Calculated properties

PBEsol gives Ga3Al2P2Sb3 (R3m) (remark: without LO-TO splitting) a highest phonon wavenumber at q = 0 (without LO–TO splitting) of 415 cm⁻¹.

HSE06 gives ordered In0.25Ga0.5Al0.25As (Amm2) a calculated E_g of 1.20 eV.

rVV10 predicts that ZrMoSe3Te (P3m1) (-1% biaxial strain parallel to (0001)) (remark: without LO-TO splitting) has a highest phonon wavenumber at q = 0 (without LO–TO splitting) of 310 cm⁻¹.

SevenNet-0 (machine-learned potential) gives Ca2In4SO7 (R3m) a heat of formation of -1.86 eV per atom.

PBEsol gives Bi5SbWO12 (P1) an atomic volume of 15.0 A^3/atom.

SevenNet-l3i5 (machine-learned potential) predicts that Sc2BAlN4 (P3m1) (remark: without LO-TO splitting) has a highest phonon wavenumber at q = 0 (without LO–TO splitting) of 1122 cm⁻¹.

PET-MAD-S 1.6+D3(BJ) (machine-learned potential) predicts that NbVS5 (P21/m) has a K_0 of 33 GPa.

PBEsol+D3 predicts that BeCdSn2SbAs3 (Cm) has a calculated E_g of 0.00 eV.

GAM predicts that Zr2GaN (Cm) has an electronic density of states near the Fermi level (within about 0.4 eV) of 0.383 states/eV per atom.

r2SCAN predicts that Ta2Au2In (I4/mmm) (same cell size and shape as Ta2Rh2In) has a mean nearest-neighbour distance of 2.781 Å and an average Au-site bond length (13 nearest neighbors) of 2.957 Å.

r2SCAN gives FeCdSn2SbAs3 (Cm) (remark: not the ground state) an average Fe-site bond length (4 nearest neighbors) of 2.475 Å.

LDA predicts that IrZnIn2 (P63/mmc) (remark: doubtful: it includes the strain energy of another functional's geometry) has a heat of formation of -0.16 eV per atom.